Within r2SCAN+rVV10, potassium copper hafnium selenide (K10Cu9Hf10Se30) (Amm2) (spin polarization neglected) is found to have a formation enthalpy of -1.30 eV/atom.
HfSiTe (P4/nmm) was studied in DFT (r2SCAN), where its formation enthalpy equals -0.79 eV/atom.
Within DFT (r2SCAN), barium lanthanum copper oxide (BaLa2Cu2O7) (I4/mmm) is found to have a formation enthalpy of -2.37 eV/atom.
Within DFT (r2SCAN), V5As2Se2 (C2/m) is found to have a formation enthalpy of -0.70 eV/atom.
KNaSi4O9 (R3) was studied in DFT (r2SCAN), where its formation enthalpy equals -2.81 eV/atom.
Within DFT (r2SCAN), Fe8AuB8 (Immm) is found to have a formation enthalpy of -0.20 eV/atom.
intermetallic YPt3Be2 (P6/mmm) was studied in DFT-PBEsol, where its formation enthalpy equals -0.99 eV/atom.
Within DFT (r2SCAN), SrCu2GeSe2S2 (P3121) is found to have a formation enthalpy of -0.87 eV/atom.
Within r2SCAN+rVV10, Pb2Hf2Ge11O30 (C2/m) is found to have a formation enthalpy of -2.02 eV/atom.
BaHf(BO3)2 (R-3) was studied in DFT (r2SCAN), where its formation enthalpy equals -3.21 eV/atom.
intermetallic Co3NiPt5 (C2) was studied in DFT (r2SCAN), where its formation enthalpy equals -0.10 eV/atom.
LaBiO3 (P-43m) was studied in r2SCAN+U, where its formation enthalpy equals -2.61 eV/atom.
Within r2SCAN+rVV10, Mg4Sn2Te3I6 (P-3m1) is found to have a formation enthalpy of -0.92 eV/atom.
Within r2SCAN+rVV10, LiCa2IBr2ClF (P-1) is found to have a formation enthalpy of -2.47 eV/atom.
Within DFT (r2SCAN), scandium hafnium niobium nitride (Sc2Hf5NbN8) (P63/mmc) is found to have a formation enthalpy of -1.94 eV/atom.
intermetallic Ti3Tc2Cd (P4/mmm) was studied in DFT (r2SCAN), where its formation enthalpy equals -0.42 eV/atom.
gallium chromium oxide (GaCrO3) (C2/m) was studied in DFT (r2SCAN), where its formation enthalpy equals -2.25 eV/atom.
Within DFT (r2SCAN), Th2PO2 (P-3m1) is found to have a formation enthalpy of -3.10 eV/atom.
Within DFT (r2SCAN), CsTa2WTeSe3S2 (P1) is found to have a formation enthalpy of -1.01 eV/atom.
Within DFT (r2SCAN), palladium gold oxide (PdAuO2) (Pmmm) is found to have a formation enthalpy of -0.27 eV/atom.
Within r2SCAN+rVV10, PaO(OH)3·2H2O (Cm) (no spin) is found to have a formation enthalpy of -1.72 eV/atom.
Within DFT (r2SCAN), intermetallic ScZrRu2 (Fm-3m) is found to have a formation enthalpy of -0.71 eV/atom.
Within DFT (r2SCAN), Li4Mg2SiTe2 (P-3m1) is found to have a formation enthalpy of -0.82 eV/atom.
Re2Pd3 (R-3m) was studied in DFT (r2SCAN), where its formation enthalpy equals 0.12 eV/atom.